Simulation summary

(101)-oriented alpha-cristobalite SiO2 with 4.9 Q3 Si-OH surface sites per nm², band of the skeletal bend at CH bonded to two C and Ru (2 modes per cell) at the reacting site after the step O-H* + RuCpEt(CO)2 → O-Ru(C5H5)(CO)2* + C2H6, simulation cell of 1.6 nm²; DFT (PBEsol) (remark: not checked against measurements; the product may have lower forms); out-of-plane IR intensity per cell 14 km/mol